1. N₆ScTi₅ in C2/m, No. 12: DFT-r2SCAN net magnetic moment 0.0 μB per atom
2. scheelite-type AsLaO₄: DFT-HSE06 calculated band gap 6.3 eV
3. O₄SeTe in Cc, No. 9: derived from HSE06, and from the study of self-trapping (r²SCAN+rVV10, with the carrier's self-interaction removed), with any spin-orbit correction calculated band gap, with any spin-orbit shift, less the depth of the self-trapped hole's level 2.73 eV
4. Zr2N2S in P63/mmc: the study of doping limits (r²SCAN+rVV10, against HSE06's band edges) n-type doping limit below the conduction-band bottom -1.39 eV, p-type doping limit above the valence-band top 0.01 eV